When an F atom (bonded to Mo; F-Mo 1.85 Å) of intact adsorbed MoF6 on bare alpha-Al$_2$O$_3$ (0001) (coverage = 0.73/nm2) is calculated with PBEsol ΔSCF on r2SCAN+rVV10 geometries (remark: not checked against measurements; partly dissociated, with a bond stretched by over 18%; at best metastable, as a reacted form is lower; a bond of the surface opens; less sure, as electrons probably drifted into a level that the hole pulls down; a charge-transfer final state, so the main line may lie higher), the core-level F 1s binding-energy shift (relative to F bonded to Mo in gaseous MoF6) is -3.30 eV.

When an F atom (in a molecule with no bond to the surface; bonded to H; accepting 2 H bonds from O, donating an H bond to O) of intact adsorbed HF on α-cristobalite SiO$_2$ (101) with silanol number α$_{OH}$ = 4.9 nm⁻² (single silanols) (coverage = 0.61/nm2) is calculated with HSE06 ΔSCF on r2SCAN+rVV10 geometries (remark: not checked against measurements), the core-level F 1s binding-energy shift (relative to F bonded to H in gaseous HF) is -1.83 eV.